Calculated properties

Task: estimate the MACE-MPA-0 (machine-learned potential) result for Ta4Ni3 (P6/mmm).
Answer: formation energy -0.2 eV per atom

Task: estimate the GGA-PBEsol result for Rb2CaCl2Br2 (I4/mmm).
Answer: formation energy -2.1 eV per atom

Task: estimate the rev-vdW-DF2 result for ZrSnPt2Se8 (C2/m).
Answer: formation energy -0.6 eV per atom

Task: estimate the r²SCAN result for CsRbTeSe (P3m1).
Answer: formation energy -1.1 eV per atom

Task: estimate the PET-MAD-S 1.6 (machine-learned potential) result for ZrTi6Sn4 (R-3m).
Answer: formation energy -0.5 eV per atom

Q: What does r²SCAN give for ZrTa3Si3Ge (Pm)?
A: The formation energy is -0.5 eV per atom.

Task: estimate the SCAN result for CrIr (P4/mmm) (remark: doubtful: it includes the strain energy of another functional's geometry).
Answer: formation energy -0.3 eV per atom

Task: estimate the MS-PBEl result for CrMg6 (Fm-3m) (remark: not the ground state).
Answer: formation energy 0.2 eV per atom

Task: estimate the HSE result for LuRuZn4 (F-43m).
Answer: formation energy -0.3 eV per atom

Task: estimate the r²SCAN result for Rb2K2AgAuSb2 (Pm).
Answer: formation energy -0.6 eV per atom

Task: estimate the LDA result for TlInSe (C2/m).
Answer: formation energy -0.3 eV per atom

Q: What does r²SCAN+rVV10 give for Pb5SnSe6 (P-3m1) (remark: doubtful: it includes the strain energy of another functional's geometry)?
A: The formation energy is -0.7 eV per atom.